Relaxed structures from a DFT study of Sb on Al's site at the Al core of the 30° Shockley partial in AlSb (F-43m)

They can include metastable forms and reference structures, such as a clean host or a free molecule. Learned potentials proposed many of the starting structures, and made any amorphous part.

The defect in the perfect supercell (Al287Sb289, charge -1), relaxed in r2SCAN:
576
Lattice="22.7057 -21.4071 0 22.7057 21.4071 0 0 0 17.4789" pbc="T T T"
Sb 22.706 -18.73 0
Al 25.228 -17.84 0
Sb 17.659 -15.158 0
Sb 25.225 -15.164 0.001
Al 20.182 -14.269 0
Al 27.747 -14.274 0.001
Sb 12.614 -11.593 -0.001
Sb 20.181 -11.594 0
Sb 27.745 -11.598 0.002
Al 15.136 -10.702 -0.001
Al 22.703 -10.704 0
Al 30.267 -10.707 0.002
Sb 15.136 -8.027 -0.001
Sb 22.7 -8.028 0
Sb 30.228 -8.029 0.023
Al 10.093 -7.135 -0.001
Al 17.658 -7.136 0
Al 25.221 -7.136 0.001
Al 32.738 -7.132 0.036
Sb 10.092 -4.459 -0.001
Sb 17.66 -4.461 0
Sb 25.227 -4.46 0.001
Sb 32.793 -4.457 0.001
Sb 40.369 -4.457 0
Al 5.047 -3.567 -0.001
Al 12.615 -3.568 -0.001
Al 20.183 -3.57 0
Al 27.749 -3.567 0.002
Al 35.298 -3.515 0.033
Sb 5.046 -0.892 -0.001
Sb 12.615 -0.893 0
Sb 20.184 -0.895 0
Sb 27.751 -0.891 0.001
Sb 35.306 -0.85 0.021
Sb 42.893 -0.888 -0.001
Al 0.003 0.001 0.001
Al 7.569 -0.002 0
Al 15.137 -0.002 0
Al 22.706 -0.001 0
Al 30.273 0.002 0.001
Al 37.843 0.008 0.001
Sb 7.567 2.673 0
Sb 15.138 2.673 0
Sb 22.707 2.674 0
Sb 30.274 2.678 0
Sb 37.843 2.683 0.001
Al 10.091 3.563 0.001
Al 17.662 3.56 0
Al 25.229 3.568 0
Al 32.795 3.576 0
Al 40.366 3.574 0
Sb 10.089 6.237 0
Sb 17.664 6.234 0.001
Sb 25.23 6.243 0
Sb 32.795 6.25 -0.001
Al 12.613 7.128 0.002
Al 20.184 7.132 0.001
Al 27.752 7.137 0
Al 35.319 7.139 -0.001
Sb 12.612 9.805 0.002
Sb 20.187 9.808 0.001
Sb 27.753 9.812 -0.001
Al 15.153 10.639 0.024
Al 22.709 10.703 0
Al 30.274 10.706 -0.001
Sb 22.715 13.379 0.001
Sb 30.277 13.382 -0.001
Al 17.724 14.275 0.024
Al 25.236 14.272 -0.001
Sb 25.23 16.947 -0.001
Al 20.188 17.842 0.001
Sb 15.276 13.279 0.213
Al 21.442 -17.839 2.184
Sb 21.441 -15.164 2.185
Sb 29.012 -15.163 2.185
Al 16.397 -14.268 2.185
Al 23.963 -14.273 2.186
Sb 16.397 -11.593 2.185
Sb 23.961 -11.597 2.186
Sb 31.533 -11.596 2.186
Al 11.352 -10.701 2.184
Al 18.919 -10.702 2.185
Al 26.483 -10.705 2.187
Sb 11.354 -8.026 2.183
Sb 18.918 -8.027 2.185
Sb 26.463 -8.03 2.195
Sb 34.055 -8.03 2.185
Al 13.875 -7.135 2.183
Al 21.44 -7.137 2.185
Al 28.978 -7.135 2.203
Al 36.576 -7.133 2.23
Sb 6.308 -4.458 2.184
Sb 13.876 -4.46 2.184
Sb 21.444 -4.462 2.184
Sb 29.008 -4.458 2.189
Sb 36.581 -4.457 2.183
Al 8.83 -3.568 2.184
Al 16.398 -3.569 2.184
Al 23.966 -3.569 2.186
Al 31.532 -3.565 2.187
Al 39.106 -3.566 2.186
Sb 1.265 -0.89 2.185
Sb 8.83 -0.893 2.185
Sb 16.399 -0.894 2.184
Sb 23.967 -0.893 2.185
Sb 31.532 -0.887 2.188
Sb 39.104 -0.89 2.184
Al 3.786 0.002 2.185
Al 11.353 -0.003 2.185
Al 18.923 -0.005 2.184
Al 26.49 0 2.185
Al 34.047 0.031 2.201
Al 41.627 0.001 2.184
Sb 3.785 2.677 2.185
Sb 11.353 2.672 2.186
Sb 18.924 2.67 2.185
Sb 26.491 2.676 2.185
Sb 34.051 2.701 2.193
Sb 41.626 2.677 2.184
Al 6.307 3.568 2.185
Al 13.876 3.562 2.186
Al 21.446 3.565 2.185
Al 29.013 3.569 2.185
Al 36.58 3.575 2.186
Sb 13.877 6.236 2.187
Sb 21.447 6.241 2.185
Sb 29.013 6.245 2.184
Sb 36.58 6.249 2.185
Al 8.83 7.134 2.185
Al 16.41 7.102 2.2
Al 23.969 7.135 2.185
Al 31.534 7.14 2.184
Sb 16.415 9.77 2.206
Sb 23.97 9.81 2.185
Sb 31.535 9.815 2.184
Al 11.351 10.7 2.188
Al 18.928 10.698 2.187
Al 26.492 10.704 2.184
Sb 18.965 13.377 2.206
Sb 26.495 13.38 2.184
Al 21.478 14.272 2.2
Al 29.016 14.274 2.183
Sb 21.451 16.948 2.186
Al 23.971 17.842 2.185
Sb 22.705 -18.731 4.369
Al 25.228 -17.839 4.369
Sb 17.657 -15.163 4.369
Sb 25.227 -15.163 4.37
Al 20.18 -14.272 4.37
Al 27.75 -14.271 4.37
Sb 12.613 -11.592 4.369
Sb 20.179 -11.596 4.37
Sb 27.749 -11.595 4.37
Al 15.136 -10.702 4.369
Al 22.701 -10.705 4.371
Al 30.271 -10.703 4.37
Sb 15.134 -8.027 4.369
Sb 22.693 -8.03 4.374
Sb 30.268 -8.027 4.371
Al 10.095 -7.134 4.368
Al 17.655 -7.136 4.368
Al 25.211 -7.135 4.378
Al 32.792 -7.136 4.371
Sb 10.093 -4.459 4.369
Sb 17.659 -4.461 4.369
Sb 25.225 -4.459 4.372
Sb 32.796 -4.459 4.37
Sb 40.367 -4.46 4.37
Al 5.049 -3.566 4.369
Al 12.615 -3.569 4.369
Al 20.182 -3.572 4.369
Al 27.748 -3.565 4.372
Al 35.318 -3.563 4.37
Sb 5.048 -0.89 4.37
Sb 12.615 -0.894 4.37
Sb 20.184 -0.898 4.368
Sb 27.748 -0.89 4.372
Sb 35.317 -0.886 4.37
Sb 42.889 -0.892 4.369
Al 0.001 0 4.369
Al 7.57 0.001 4.37
Al 15.138 -0.003 4.37
Al 22.705 -0.001 4.369
Al 30.27 0.003 4.372
Al 37.841 0.002 4.37
Sb 7.569 2.677 4.37
Sb 15.139 2.672 4.371
Sb 22.707 2.674 4.369
Sb 30.272 2.679 4.371
Sb 37.841 2.678 4.369
Al 10.092 3.567 4.37
Al 17.666 3.551 4.375
Al 25.229 3.568 4.369
Al 32.791 3.583 4.377
Al 40.364 3.568 4.369
Sb 10.092 6.243 4.37
Sb 17.671 6.222 4.382
Sb 25.231 6.243 4.369
Sb 32.793 6.256 4.372
Al 12.616 7.133 4.37
Al 20.188 7.131 4.372
Al 27.752 7.137 4.369
Al 35.318 7.14 4.37
Sb 12.615 9.81 4.371
Sb 20.189 9.807 4.372
Sb 27.754 9.812 4.368
Al 15.14 10.698 4.37
Al 22.712 10.701 4.372
Al 30.275 10.708 4.367
Sb 15.142 13.376 4.39
Sb 22.729 13.377 4.381
Sb 30.279 13.383 4.366
Al 17.666 14.271 4.37
Al 25.246 14.272 4.374
Sb 25.233 16.948 4.369
Al 20.186 17.839 4.369
Al 21.443 -17.839 6.554
Sb 21.442 -15.163 6.554
Sb 29.012 -15.163 6.554
Al 16.395 -14.271 6.554
Al 23.965 -14.272 6.554
Sb 16.395 -11.595 6.554
Sb 23.965 -11.596 6.554
Sb 31.535 -11.595 6.555
Al 11.352 -10.7 6.554
Al 18.917 -10.704 6.554
Al 26.487 -10.703 6.555
Sb 11.353 -8.025 6.554
Sb 18.911 -8.029 6.554
Sb 26.484 -8.027 6.555
Sb 34.056 -8.027 6.555
Al 13.875 -7.135 6.554
Al 21.431 -7.136 6.555
Al 29.009 -7.135 6.555
Al 36.581 -7.135 6.555
Sb 6.311 -4.457 6.554
Sb 13.876 -4.46 6.554
Sb 21.442 -4.461 6.555
Sb 29.011 -4.459 6.555
Sb 36.58 -4.457 6.554
Al 8.832 -3.566 6.554
Al 16.398 -3.57 6.555
Al 23.964 -3.567 6.555
Al 31.535 -3.567 6.555
Al 39.104 -3.568 6.554
Sb 1.262 -0.891 6.554
Sb 8.832 -0.89 6.554
Sb 16.4 -0.895 6.555
Sb 23.965 -0.892 6.555
Sb 31.534 -0.891 6.555
Sb 39.103 -0.891 6.554
Al 3.785 0.001 6.554
Al 11.355 0 6.554
Al 18.926 -0.013 6.555
Al 26.486 0.002 6.555
Al 34.056 0.004 6.554
Al 41.626 0 6.554
Sb 3.784 2.677 6.554
Sb 11.354 2.676 6.554
Sb 18.93 2.659 6.555
Sb 26.488 2.678 6.555
Sb 34.055 2.681 6.554
Sb 41.626 2.676 6.554
Al 6.307 3.569 6.554
Al 13.878 3.565 6.555
Al 21.448 3.563 6.555
Al 29.01 3.571 6.554
Al 36.578 3.57 6.554
Sb 13.878 6.241 6.555
Sb 21.451 6.239 6.555
Sb 29.012 6.247 6.554
Sb 36.579 6.246 6.554
Al 8.83 7.136 6.554
Al 16.403 7.128 6.555
Al 23.973 7.132 6.555
Al 31.53 7.148 6.554
Sb 16.402 9.805 6.555
Sb 23.974 9.808 6.554
Sb 31.534 9.821 6.554
Al 11.353 10.704 6.555
Al 18.925 10.701 6.554
Al 26.495 10.703 6.554
Sb 18.929 13.378 6.554
Sb 26.509 13.379 6.554
Al 21.453 14.271 6.554
Al 29.025 14.275 6.554
Sb 21.447 16.947 6.554
Al 23.97 17.84 6.553
Sb 22.705 -18.731 8.738
Al 25.228 -17.839 8.739
Sb 17.657 -15.163 8.738
Sb 25.227 -15.163 8.739
Al 20.18 -14.272 8.738
Al 27.75 -14.271 8.739
Sb 12.613 -11.592 8.738
Sb 20.179 -11.596 8.739
Sb 27.749 -11.595 8.739
Al 15.136 -10.702 8.739
Al 22.701 -10.705 8.738
Al 30.272 -10.703 8.739
Sb 15.134 -8.027 8.74
Sb 22.693 -8.029 8.736
Sb 30.268 -8.027 8.74
Al 10.095 -7.134 8.74
Al 17.656 -7.136 8.74
Al 25.212 -7.135 8.732
Al 32.792 -7.135 8.739
Sb 10.093 -4.459 8.739
Sb 17.659 -4.461 8.74
Sb 25.225 -4.459 8.739
Sb 32.796 -4.459 8.741
Sb 40.368 -4.46 8.738
Al 5.049 -3.566 8.738
Al 12.615 -3.568 8.739
Al 20.182 -3.572 8.741
Al 27.747 -3.565 8.738
Al 35.318 -3.562 8.737
Sb 5.048 -0.89 8.738
Sb 12.615 -0.893 8.739
Sb 20.185 -0.898 8.742
Sb 27.748 -0.889 8.739
Sb 35.316 -0.885 8.739
Sb 42.889 -0.892 8.738
Al 0.001 0 8.738
Al 7.57 0.001 8.738
Al 15.138 -0.003 8.739
Al 22.706 -0.001 8.741
Al 30.27 0.003 8.738
Al 37.841 0.002 8.738
Sb 7.569 2.677 8.739
Sb 15.139 2.672 8.739
Sb 22.707 2.674 8.741
Sb 30.272 2.679 8.738
Sb 37.841 2.678 8.738
Al 10.092 3.567 8.739
Al 17.666 3.552 8.735
Al 25.229 3.568 8.741
Al 32.79 3.584 8.732
Al 40.364 3.568 8.738
Sb 10.092 6.243 8.739
Sb 17.671 6.223 8.729
Sb 25.231 6.243 8.741
Sb 32.793 6.256 8.735
Al 12.616 7.133 8.739
Al 20.188 7.131 8.738
Al 27.752 7.137 8.74
Al 35.318 7.14 8.738
Sb 12.615 9.81 8.74
Sb 20.189 9.808 8.737
Sb 27.754 9.812 8.74
Al 15.14 10.698 8.739
Al 22.712 10.701 8.737
Al 30.275 10.708 8.74
Sb 15.143 13.376 8.721
Sb 22.729 13.377 8.728
Sb 30.279 13.383 8.741
Al 17.667 14.271 8.739
Al 25.246 14.273 8.733
Sb 25.233 16.949 8.738
Al 20.186 17.839 8.739
Al 21.442 -17.839 10.923
Sb 21.441 -15.163 10.923
Sb 29.012 -15.163 10.924
Al 16.397 -14.267 10.922
Al 23.963 -14.272 10.923
Sb 16.397 -11.592 10.923
Sb 23.962 -11.597 10.923
Sb 31.534 -11.596 10.924
Al 11.352 -10.702 10.924
Al 18.919 -10.702 10.924
Al 26.484 -10.705 10.922
Sb 11.354 -8.026 10.925
Sb 18.918 -8.027 10.924
Sb 26.464 -8.03 10.916
Sb 34.056 -8.029 10.925
Al 13.875 -7.135 10.925
Al 21.441 -7.137 10.924
Al 28.979 -7.135 10.908
Al 36.576 -7.131 10.881
Sb 6.308 -4.458 10.924
Sb 13.876 -4.459 10.924
Sb 21.444 -4.462 10.925
Sb 29.007 -4.458 10.922
Sb 36.582 -4.455 10.923
Al 8.831 -3.567 10.924
Al 16.398 -3.569 10.925
Al 23.966 -3.569 10.925
Al 31.531 -3.564 10.923
Al 39.106 -3.565 10.921
Sb 1.265 -0.89 10.922
Sb 8.83 -0.892 10.923
Sb 16.399 -0.893 10.925
Sb 23.968 -0.893 10.925
Sb 31.532 -0.887 10.921
Sb 39.104 -0.889 10.923
Al 3.787 0.002 10.923
Al 11.353 -0.002 10.923
Al 18.923 -0.004 10.926
Al 26.49 0 10.925
Al 34.046 0.033 10.908
Al 41.627 0.001 10.923
Sb 3.785 2.677 10.923
Sb 11.353 2.672 10.923
Sb 18.924 2.67 10.925
Sb 26.491 2.676 10.925
Sb 34.051 2.702 10.915
Sb 41.626 2.677 10.923
Al 6.308 3.568 10.924
Al 13.876 3.563 10.924
Al 21.446 3.566 10.925
Al 29.013 3.569 10.924
Al 36.58 3.575 10.922
Sb 13.877 6.237 10.923
Sb 21.447 6.241 10.925
Sb 29.013 6.245 10.925
Sb 36.58 6.25 10.923
Al 8.83 7.134 10.925
Al 16.41 7.105 10.911
Al 23.969 7.135 10.925
Al 31.534 7.14 10.924
Sb 16.415 9.774 10.904
Sb 23.97 9.811 10.924
Sb 31.535 9.815 10.924
Al 11.352 10.701 10.923
Al 18.928 10.699 10.922
Al 26.492 10.704 10.924
Sb 18.965 13.378 10.903
Sb 26.496 13.38 10.924
Al 21.479 14.272 10.909
Al 29.016 14.274 10.924
Sb 21.451 16.949 10.922
Al 23.972 17.842 10.922
Sb 15.275 13.286 12.901
Sb 22.706 -18.73 13.107
Al 25.228 -17.84 13.107
Sb 17.659 -15.158 13.107
Sb 25.225 -15.164 13.107
Al 20.182 -14.269 13.108
Al 27.747 -14.274 13.107
Sb 12.614 -11.593 13.109
Sb 20.181 -11.594 13.108
Sb 27.745 -11.598 13.108
Al 15.136 -10.702 13.109
Al 22.704 -10.704 13.109
Al 30.267 -10.707 13.107
Sb 15.136 -8.027 13.109
Sb 22.7 -8.028 13.11
Sb 30.229 -8.029 13.088
Al 10.093 -7.135 13.109
Al 17.658 -7.136 13.109
Al 25.221 -7.136 13.109
Al 32.738 -7.132 13.075
Sb 10.092 -4.459 13.108
Sb 17.66 -4.46 13.109
Sb 25.227 -4.46 13.11
Sb 32.793 -4.457 13.109
Sb 40.371 -4.455 13.106
Al 5.047 -3.567 13.108
Al 12.615 -3.568 13.109
Al 20.183 -3.57 13.11
Al 27.75 -3.567 13.109
Al 35.297 -3.513 13.072
Sb 5.046 -0.892 13.108
Sb 12.615 -0.893 13.109
Sb 20.184 -0.895 13.11
Sb 27.751 -0.891 13.11
Sb 42.893 -0.887 13.108
Sb 35.306 -0.848 13.087
Al 0.003 0.001 13.107
Al 7.569 -0.002 13.108
Al 15.137 -0.002 13.109
Al 22.706 -0.001 13.11
Al 30.273 0.003 13.109
Al 37.843 0.008 13.107
Sb 7.568 2.673 13.108
Sb 15.138 2.673 13.109
Sb 22.707 2.674 13.11
Sb 30.274 2.678 13.109
Sb 37.843 2.683 13.107
Al 10.091 3.564 13.108
Al 17.662 3.561 13.11
Al 25.229 3.568 13.11
Al 32.795 3.576 13.109
Al 40.366 3.574 13.107
Sb 10.089 6.238 13.109
Sb 17.664 6.234 13.108
Sb 25.23 6.244 13.11
Sb 32.795 6.25 13.109
Al 12.613 7.13 13.108
Al 20.185 7.132 13.109
Al 27.752 7.137 13.109
Al 35.319 7.139 13.109
Sb 12.613 9.807 13.109
Sb 20.187 9.809 13.108
Sb 27.753 9.812 13.109
Al 15.154 10.644 13.086
Al 22.71 10.704 13.109
Al 30.274 10.706 13.109
Sb 22.716 13.379 13.108
Sb 30.277 13.382 13.109
Al 17.726 14.278 13.086
Al 25.236 14.272 13.109
Sb 25.231 16.948 13.108
Al 20.189 17.843 13.106
Al 21.453 -17.826 15.293
Sb 21.448 -15.153 15.293
Sb 28.993 -15.182 15.294
Al 16.397 -14.269 15.293
Al 23.969 -14.266 15.293
Sb 16.397 -11.594 15.293
Sb 23.967 -11.592 15.294
Sb 31.504 -11.635 15.294
Al 11.352 -10.701 15.293
Al 18.92 -10.703 15.294
Al 26.489 -10.702 15.294
Sb 33.783 -8.127 15.296
Sb 11.353 -8.026 15.293
Sb 18.918 -8.028 15.294
Sb 26.483 -8.026 15.295
Al 13.875 -7.135 15.293
Al 21.44 -7.137 15.294
Al 29.005 -7.135 15.295
Sb 36.577 -7.135 15.298
Sb 6.308 -4.458 15.293
Sb 13.876 -4.46 15.293
Sb 21.444 -4.461 15.294
Sb 29.01 -4.459 15.295
Sb 36.584 -4.171 15.29
Al 8.831 -3.567 15.293
Al 16.399 -3.569 15.294
Al 23.967 -3.569 15.295
Al 31.532 -3.565 15.294
Al 39.149 -3.514 15.292
Sb 1.259 -0.894 15.293
Sb 8.83 -0.892 15.293
Sb 16.399 -0.894 15.294
Sb 23.968 -0.893 15.294
Sb 31.535 -0.889 15.294
Sb 39.131 -0.849 15.293
Al 3.781 -0.005 15.293
Al 11.353 -0.001 15.294
Al 18.923 -0.005 15.294
Al 26.491 0 15.295
Al 34.056 0.009 15.294
Al 41.648 0.031 15.293
Sb 3.777 2.668 15.293
Sb 11.353 2.674 15.294
Sb 18.924 2.67 15.294
Sb 26.491 2.676 15.294
Sb 34.056 2.684 15.294
Sb 41.638 2.7 15.293
Al 6.298 3.554 15.294
Al 13.876 3.565 15.294
Al 21.446 3.566 15.294
Al 29.013 3.569 15.294
Al 36.58 3.571 15.293
Sb 13.876 6.241 15.294
Sb 21.446 6.242 15.294
Sb 29.013 6.245 15.294
Sb 36.581 6.247 15.293
Al 8.808 7.104 15.294
Al 16.403 7.124 15.294
Al 23.969 7.135 15.294
Al 31.534 7.141 15.293
Sb 16.406 9.801 15.294
Sb 23.97 9.811 15.294
Sb 31.535 9.816 15.293
Al 11.316 10.643 15.295
Al 18.928 10.698 15.294
Al 26.492 10.704 15.293
Sb 18.933 13.375 15.294
Sb 26.496 13.38 15.293
Al 21.455 14.27 15.294
Al 29.016 14.273 15.293
Sb 21.445 16.946 15.293
Al 23.967 17.838 15.293
